Calculated properties

RuPt2Zn in I-4m2 was studied in DFT-PBEsol, where its ρ × λ (directional average) equals 15.30 10⁻¹⁶ Ω m², its basal-plane resistivity scaling figure of merit (ρ0λ) equals 13.56 10⁻¹⁶ Ω m², its c-axis resistivity–mean free path product equals 20.56 10⁻¹⁶ Ω m², its Poisson's ratio (Voigt–Reuss–Hill average) equals 0.330, its longitudinal acoustic velocity (polycrystalline average) equals 4.843 km s⁻¹ and its vt (polycrystal) equals 2.437 km s⁻¹.